Computed values

Within r2SCAN on r2SCAN+rVV10 geometries, a Mg atom (in C5H5Mg; bonded to 5 C, and to 3 O of the surface) of the adsorbed product of the step O-H* + MgCp2 → O-Mg(C5H5)* + CpH on hydroxylated MgO(111) surface with 13.1 bridging OH groups per nm² (surface coverage 1.09 nm⁻²) (remark: the product may have lower forms) is found to have a ground-state partial charge on Mg from Bader analysis of 1.66 e, a QTAIM charge of Mg in the presence of the core hole, including the hole's charge of 2.22 e and a Bader electrons gained by the adsorbate upon core-hole creation (overestimates the charge transfer) of 0.23.
Within r2SCAN+rVV10, a single Cu atom on free-standing graphene with a double vacancy in its 555-777 reconstruction (at the transition state for crossing the sheet) is found to have a normal distance to the central plane of the 2D layer of 0.04 Å, a Bader charge on the Cu atom of 0.70 e, a Hirshfeld atomic spin moment, Cu of 0.00 μ_B, a net spin magnetization of 0 μ_B, a r$_{min}$(Cu–C) of 1.84 Å and a deformation energy of the sheet of 6.48 eV.
decomposition of surface-bound CO into carbon and O adatoms on Mo(110) was studied in RPBE//rev-vdW-DF2, where its E$_{TS}$ − E$_{IS}$, with the adsorbed reactant as initial state equals 1.03 eV and its energy of the activated complex relative to the reactant in the gas phase equals -0.42 eV.
A Si atom (bonded to 4 O at 1.58 to 1.81 Å; 2.2 Å from the defect's centre; 4.0 Å into the amorphous SiO2 from the interface) at an O vacancy (charge +2; 3.5 Å into the amorphous SiO2 from the interface) in a stack of monoclinic HfO2(001) on amorphous SiO2 was studied in HSE06 ΔSCF (remark: atoms' shifts narrowly missed their lab check; one small model of the interface; includes a wider rearrangement of the stack; atoms move off their sites; the frozen core made Si's shifts 12% too large in test molecules; not converged with the cell's size), where its Si 2p core-level shift with respect to the mean binding energy in the interior of a-SiO$_2$ without the defect equals 1.61 eV.
Within B2GP-PLYP-D3(BJ)//ωB97X-D3(BJ), the gas-phase ion-pair formation e⁻ + Mo(EtCp)(CO)2 → Mo(EtCp)(CO)⁻ + CO⁺ + e⁻ (remark: not checked against measurements; a ground state's spin is unsure; spin-contaminated; an electronic state is unsure) is found to have a 0 K thermochemical threshold energy of 15.57 eV.
Within r2SCAN+rVV10, the reaction Ca-O + H2O → Ca-OH + H-O of one molecule with one Ca-O bond in CaMgSi$_2$O$_6$ glass (at one 2.36 Å bond picked as typical, with the attacked Ca bonded to 6 O, and the leaving O to 1 Si, 1 Mg and 1 Ca at angles of 104° and 129° to the bond) (remark: a learned potential made the glass; other bonds change too) is found to have a ZPE(pre-reaction complex) − ZPE(free molecule) − ZPE(empty glass) of 0.11 eV.
the gas-phase ion-pair formation e⁻ + Ge(hmds) → Ge⁻ + hmds⁺ (rearranged) + e⁻ (hmds: bis(trimethylsilyl)amido) was studied in r2SCAN-D4//ωB97X-D3(BJ) (remark: not checked against measurements), where its 0 K thermochemical threshold energy equals 8.01 eV.
the reactant complex of the gas-phase abstraction Ta((CH3)3CN)(N(CH3)2)3 + H → Ta((CH3)3CN)(CH3NCH2)(N(CH3)2)2 + H2 (total electron spin 1/2) was studied in PW6B95-D3(BJ)//ωB97X-D3(BJ) (remark: not checked against measurements), where its enthalpy relative to the separated reactants at 298 K equals -42.2 kJ mol⁻¹.